Computed values

Within LDA, Ge1 Si5 (C2/m, No. 12) (remark: doubtful: the gap is so narrow that the bands may be inverted) is found to have a m_e* of 0.27 m_0. MoN (P-62m) (on the lattice of TaN) was studied in GGA-PBEsol, where its N(E) within ~0.2 eV of E_F equals 0.947 states/eV per atom. Within optB88-vdW, Pt4 S3 Se5 (P3m1, No. 156) is found to have a c33 of 28.47 GPa, a c44 of 23.22 GPa and a Voigt-Reuss-Hill Poisson ratio ν_VRH of 0.234. F8 Sb1 V1 (C2/m, No. 12) was studied in PBE+D3(BJ), where its average nearest-neighbor distance at the 6-coordinate V site equals 1.913 Å. Within GGA-PBEsol, Mg2Cd2SeTe3 (Fmm2) is found to have a V/N of 32.0 A^3/atom. Within r²SCAN, α-quartz silicon dioxide (biaxially strained by +2% in the (0001) plane) is found to have a calculated band gap of 6.10 eV. Experiment gives unstrained SiO2 (quartz, P3121) a band gap of 9.0 eV (approximate). Ge2 Sb1 Sc1 Te2 (P4mm, No. 99) was studied in PET-OMat-S (machine-learned potential), where its formation energy per atom equals -0.31 eV atom⁻¹. Within LDA, Br2 F2 Sn1 (Cmmm, No. 65) (biaxially strained by +2.4% in the (010) plane) (remark: doubtful) is found to have a harmonic mean of the directional hole effective masses of 1.793 m_0. Within GGA-PBEsol, a 2D sheet of aluminum monosulfide (AlS) (cell parameters taken from AlSe) is found to have an electron affinity of 3.63 eV. Within rev-vdW-DF2, PbGeP2 (R3m) is found to have a V/N of 27.7 A^3/atom. Within LAK, a sheet of AsSbSTe2 (+3% biaxial strain in its plane) (remark: doubtful) is found to have an ionization energy of 6.23 eV. Within GFN1-xTB (tight binding), Ge1 Si4 (R3m, No. 160) (uniaxially strained by +1% along [0001]) is found to have an E_strain of 0.926 meV/atom and an axial stress under uniaxial loading (tensile positive) of 1.326 GPa.